Calculated properties

1. tetragonal Sr<sub>2</sub>Pd<sub>4</sub>Ga<sub>3</sub>Al in P-4m2, neutral Sr monovacancy (V<sub>Sr</sub>), 40 atoms per supercell: DFT (r2SCAN) electronic density of states near the Fermi level (within about 0.4 eV) 0.478 states/eV per atom
2. HfZr3Sn2N2 in P3m1, neutral N vacancy (next to 3 Hf and 3 Zr), 32-atom cell: OFR2 electronic density of states near the Fermi level (within about 0.4 eV) 0.502 states/eV per atom
3. orthorhombic TaMo<sub>3</sub>Se<sub>8</sub> in Imm2, Nb substituting for Mo (Nb<sub>Mo</sub>) (site 2 of 2), 1/6 substitution: r²SCAN+D3(BJ) electronic density of states near the Fermi level (within about 0.4 eV) 0.454 states/eV per atom
4. trigonal Ca<sub>9</sub>Bi<sub>3</sub>N<sub>2</sub> in P-3m1, neutral C in an interstitial position (C<sub>i</sub>), 28 atoms per supercell: SCAN+rVV10 electronic density of states near the Fermi level (within about 0.4 eV) 0.119 states/eV per atom
5. rock-salt TiC in Fm-3m: LDA (VWN) electronic density of states near the Fermi level (within about 0.4 eV) 0.168 states/eV per atom
6. orthorhombic Fe<sub>3</sub>Co<sub>3</sub>Ga<sub>2</sub> in Pmmm, neutral antisite Co on the Ga sublattice (Co<sub>Ga</sub>), 32 atoms per supercell: DFT-PBEsol electronic density of states near the Fermi level (within about 0.4 eV) 0.800 states/eV per atom, degree of spin polarisation around E<sub>F</sub> -25.10 %, total spin moment m<sub>s</sub> of the cell 42.5 Bohr magnetons, maximum site-projected spin moment 2.663 Bohr magnetons
7. TiRhCoZn in F-43m, neutral Co-on-Zn antisite, 32-atom cell: DFT-PBEsol electronic density of states near the Fermi level (within about 0.4 eV) 0.469 states/eV per atom, degree of spin polarisation around E<sub>F</sub> -24.53 %, total spin moment m<sub>s</sub> of the cell 2.661 Bohr magnetons, maximum site-projected spin moment 1.730 Bohr magnetons
8. rhombohedral Ti<sub>2</sub>Co<sub>3</sub>Sn<sub>2</sub> in R3m, Fe substituting for Co (Fe<sub>Co</sub>) (site 2 of 3), 1/12 substitution: r²SCAN+rVV10 (remark: doubtful: the run may have ended in a false, metastable or unconverged electronic or spin state) electronic density of states near the Fermi level (within about 0.4 eV) 0.490 states/eV per atom, degree of spin polarisation around E<sub>F</sub> 32.99 %, total spin moment m<sub>s</sub> of the cell 3.145 Bohr magnetons, maximum site-projected spin moment 1.518 Bohr magnetons